Simulation summary

[GGA-PBE] ditantalum pentoxide (I4/mmm): ΔE relative to Pmm2 = 66.17 meV per atom